Computed values

## OH-terminated amorphous Al₂O₃ (7.2 OH nm⁻²), reaction O-H* + MoOCl4 → O-MoOCl3* + HCl at a full inhibitor layer of aniline (bound by aniline + OH* → C6H6N* + H2O; 4.5 per nm²), less one molecule per cell,, 1.11 nm² surface unit cell
rev-vdW-DF2//r²SCAN+rVV10 results
remark: not checked against measurements; from a constrained structure, not a true saddle; one patch of a glass that a learned potential made; the slab has a lower form; the true top may be higher
apparent barrier (transition state vs. separated reactants): 0.88 eV
Ea from the adsorbed state: 1.80 eV
ΔETS = ETS(with inhibitor) − ETS(without inhibitor), best site on each surface: 1.87 eV

## CH₂CHCHCH* → CH₂CHCCH* + H* on Ru(10-15)
harmonic transition-state theory on RPBE//rev-vdW-DF2 results
decadic logarithm of the forward rate coefficient in s⁻¹ at 200 °C: 10.0
decadic logarithm of the forward rate coefficient in s⁻¹ at 300 °C: 10.5
decadic logarithm of the forward rate coefficient in s⁻¹ at 400 °C: 10.9
log₁₀(k_−1/s⁻¹), reverse step, per site with θ = 1 for each reacting adsorbate, T = 300 °C: 5.9

## zinc-blende InP [F-43m], Sc on In's site
DD-RSH-CAM results
shortest Sc–P bond length, q = 0: 2.53 angstrom
Sc displacement from the ideal lattice site, charge state 0: 0.08 angstrom

## (11-21)[1-100] symmetric tilt grain boundary in hcp Hf
r2SCAN results
remark: not checked against measurements
W_sep (work of separation): 3.79 J m⁻²